Q: What does r2SCAN meta-GGA give for Mg3Pd2Pt (P-3m1, no. 164)?
A: The average Bader volume per Mg atom is 5.3 Å3, the average Bader volume per Pd atom is 24.3 Å3 and the average Bader volume per Pt atom is 28.8 Å3.

Q: What does r2SCAN meta-GGA give for Zr2Ni9Ge (P4/mmm, no. 123)?
A: The average Bader volume per Zr atom is 11.9 Å3, the average Bader volume per Ni atom is 12.2 Å3 and the average Bader volume per Ge atom is 12.7 Å3.

Task: estimate the r2SCAN+rVV10 result for Rb2CdI2Cl2 (Ama2).
Answer: average Bader volume per Rb atom 29.2 Å3, average Bader volume per Cd atom 20.8 Å3, average Bader volume per I atom 53.2 Å3 and average Bader volume per Cl atom 35.1 Å3

Task: estimate the r2SCAN meta-GGA result for Ba2NF (I41/amd).
Answer: average Bader volume per Ba atom 27.2 Å3, average Bader volume per N atom 21.4 Å3 and average Bader volume per F atom 16.8 Å3

Q: What does r2SCAN meta-GGA give for La6ZnGa5 (Immm)?
A: The average Bader volume per La atom is 24.9 Å3, the average Bader volume per Zn atom is 26.0 Å3 and the average Bader volume per Ga atom is 29.3 Å3.

Q: What does r2SCAN meta-GGA give for Mg4Pt2GaSi (P-6m2, no. 187)?
A: The average Bader volume per Mg atom is 6.3 Å3, the average Bader volume per Pt atom is 36.9 Å3, the average Bader volume per Ga atom is 18.6 Å3 and the average Bader volume per Si atom is 20.5 Å3.

Q: What does r2SCAN meta-GGA give for Rh6Zn5Al (Cmmm)?
A: The average Bader volume per Rh atom is 17.0 Å3, the average Bader volume per Zn atom is 10.4 Å3 and the average Bader volume per Al atom is 5.3 Å3.

Task: estimate the r2SCAN+rVV10 result for C21H15ClO (Cc, no. 9).
Answer: average Bader volume per C atom 10.7 Å3, average Bader volume per H atom 6.2 Å3, average Bader volume per O atom 19.1 Å3 and average Bader volume per Cl atom 33.6 Å3

Q: What does r2SCAN+U give for Rb2PuO3 (C2/m)?
A: The average Bader volume per Rb atom is 24.3 Å3, the average Bader volume per Pu atom is 17.1 Å3 and the average Bader volume per O atom is 16.0 Å3.

Q: What does r2SCAN meta-GGA give for Na3InP2 (P21/c, no. 14)?
A: The average Bader volume per Na atom is 10.0 Å3, the average Bader volume per In atom is 22.3 Å3 and the average Bader volume per P atom is 39.7 Å3.

Task: estimate the r2SCAN meta-GGA result for Mn2Te3 (P63/mcm).
Answer: average Bader volume per Mn atom 13.0 Å3 and average Bader volume per Te atom 34.6 Å3

Q: What does r2SCAN meta-GGA give for Pd2InSb (P21/c, no. 14)?
A: The average Bader volume per Pd atom is 19.1 Å3, the average Bader volume per In atom is 18.7 Å3 and the average Bader volume per Sb atom is 21.2 Å3.

Task: estimate the r2SCAN meta-GGA result for Li2CaMg10 (Fmmm).
Answer: average Bader volume per Li atom 4.1 Å3, average Bader volume per Ca atom 17.9 Å3 and average Bader volume per Mg atom 24.0 Å3

Task: estimate the r2SCAN+U result for Rb2InNp3O12 (C2/m, no. 12).
Answer: average Bader volume per Rb atom 32.1 Å3, average Bader volume per In atom 11.5 Å3, average Bader volume per Np atom 13.8 Å3 and average Bader volume per O atom 16.9 Å3

Task: estimate the r2SCAN+rVV10 result for NaSn2SbCl8 (P2/m, no. 10).
Answer: average Bader volume per Na atom 9.5 Å3, average Bader volume per Sn atom 22.3 Å3, average Bader volume per Sb atom 18.6 Å3 and average Bader volume per Cl atom 33.5 Å3

Q: What does r2SCAN meta-GGA give for LaFe5Al7 (Imm2, no. 44)?
A: The average Bader volume per La atom is 20.4 Å3, the average Bader volume per Fe atom is 17.2 Å3 and the average Bader volume per Al atom is 13.0 Å3.

Task: estimate the r2SCAN+rVV10 result for C8H12CuN4O6V2 (P21/c, no. 14).
Answer: average Bader volume per Cu atom 11.1 Å3, average Bader volume per V atom 7.8 Å3, average Bader volume per C atom 9.6 Å3, average Bader volume per O atom 17.4 Å3, average Bader volume per N atom 12.1 Å3 and average Bader volume per H atom 6.2 Å3

Q: What does r2SCAN+rVV10 give for C4H12Cl4S2Zr (Cc, no. 9)?
A: The average Bader volume per Zr atom is 12.2 Å3, the average Bader volume per C atom is 11.0 Å3, the average Bader volume per H atom is 6.5 Å3, the average Bader volume per S atom is 23.1 Å3 and the average Bader volume per Cl atom is 33.1 Å3.

Task: estimate the r2SCAN meta-GGA result for LaYNi2 (Amm2, no. 38).
Answer: average Bader volume per La atom 23.4 Å3, average Bader volume per Y atom 17.3 Å3 and average Bader volume per Ni atom 22.1 Å3

Q: What does r2SCAN meta-GGA give for CaHg2CdF8 (I-4m2, no. 119)?
A: The average Bader volume per Ca atom is 11.4 Å3, the average Bader volume per Hg atom is 17.1 Å3, the average Bader volume per Cd atom is 13.9 Å3 and the average Bader volume per F atom is 13.2 Å3.

Task: estimate the r2SCAN meta-GGA result for V2Fe3Ge2 (R3m, no. 160).
Answer: average Bader volume per V atom 9.8 Å3, average Bader volume per Fe atom 12.1 Å3 and average Bader volume per Ge atom 15.1 Å3

Q: What does r2SCAN meta-GGA give for Hf3NbB4 (Amm2, no. 38)?
A: The average Bader volume per Hf atom is 13.2 Å3, the average Bader volume per Nb atom is 15.2 Å3 and the average Bader volume per B atom is 11.3 Å3.

Q: What does r2SCAN meta-GGA give for Ca8RhBi2 (C2/m, no. 12)?
A: The average Bader volume per Ca atom is 20.2 Å3, the average Bader volume per Rh atom is 70.7 Å3 and the average Bader volume per Bi atom is 61.4 Å3.

Q: What does r2SCAN meta-GGA give for Ca2Pd4BiSb3 (P-4m2)?
A: The average Bader volume per Ca atom is 15.5 Å3, the average Bader volume per Pd atom is 23.1 Å3, the average Bader volume per Bi atom is 26.8 Å3 and the average Bader volume per Sb atom is 27.0 Å3.

Q: What does r2SCAN meta-GGA give for Ta3Co3C (Fd-3m, no. 227)?
A: The average Bader volume per Ta atom is 13.8 Å3, the average Bader volume per Co atom is 12.8 Å3 and the average Bader volume per C atom is 10.7 Å3.

Task: estimate the r2SCAN meta-GGA result for Sc4AuAsSe2 (P2/m, no. 10).
Answer: average Bader volume per Sc atom 11.3 Å3, average Bader volume per Au atom 32.0 Å3, average Bader volume per As atom 30.3 Å3 and average Bader volume per Se atom 29.5 Å3

Task: estimate the r2SCAN+rVV10 result for CsAg2TaTe4 (Ama2, no. 40).
Answer: average Bader volume per Cs atom 40.9 Å3, average Bader volume per Ag atom 23.6 Å3, average Bader volume per Ta atom 17.6 Å3 and average Bader volume per Te atom 44.5 Å3

Task: estimate the r2SCAN meta-GGA result for AgAuO2 (I4122, no. 98).
Answer: average Bader volume per Ag atom 18.5 Å3, average Bader volume per Au atom 18.9 Å3 and average Bader volume per O atom 11.1 Å3

Task: estimate the r2SCAN meta-GGA result for CaAu3AlSn (C2/c, no. 15).
Answer: average Bader volume per Ca atom 13.9 Å3, average Bader volume per Au atom 28.5 Å3, average Bader volume per Al atom 7.2 Å3 and average Bader volume per Sn atom 23.9 Å3

Q: What does r2SCAN meta-GGA give for Cu2InGaSe4 (I-4, no. 82)?
A: The average Bader volume per Cu atom is 15.5 Å3, the average Bader volume per In atom is 20.9 Å3, the average Bader volume per Ga atom is 15.0 Å3 and the average Bader volume per Se atom is 29.6 Å3.

Q: What does r2SCAN meta-GGA give for Pd7Cu4In (P-1, no. 2)?
A: The average Bader volume per Pd atom is 15.8 Å3, the average Bader volume per Cu atom is 11.7 Å3 and the average Bader volume per In atom is 14.0 Å3.

Q: What does r2SCAN meta-GGA give for MgGaRhO4 (P4122, no. 91)?
A: The average Bader volume per Mg atom is 5.4 Å3, the average Bader volume per Ga atom is 6.9 Å3, the average Bader volume per Rh atom is 11.8 Å3 and the average Bader volume per O atom is 12.8 Å3.